Q: What does LDA on r2SCAN+rVV10 geometries give for a Pca2_1 ZrO₂ (011) slab in vacuum (8 cation layers) (polar axis ∥ c, double-sided HCl adsorption at 3 per 38 Å² per face) (remark: not checked against measurements; it may have no barrier to the lower form; some molecules are loosely bound and turn easily; sensitive to the arrangement of H; only metastable)?
A: The vacuum level at the polarization's positive face minus that at its negative face is -1.06 eV.

Task: estimate the PBEsol on r2SCAN+rVV10 geometries result for a Pca2_1 HfO₂ (111) slab in vacuum (5 cation layers) (polarization along c, NH substituted for O on both surfaces, 4 per surface per 45 Å² cell) (remark: not checked against measurements; sensitive to the arrangement of H).
Answer: vacuum level at the polarization's positive face minus that at its negative face -1.46 eV

Task: estimate the PBEsol on r2SCAN+rVV10 geometries result for a Pca2_1 Hf₀.₅Zr₀.₅O₂ (101) slab in vacuum (12 cation layers) (polar along c, Hf and Zr ordered in alternate layers, positive face with 3 adsorbed H₂O minus 1 H⁺, negative face with 3 adsorbed H₂O plus 1 H⁺, all per 37 Å²) (remark: not checked against measurements; some molecules are loosely bound and turn easily; sensitive to the arrangement of H).
Answer: vacuum level at the polarization's positive face minus that at its negative face -0.23 eV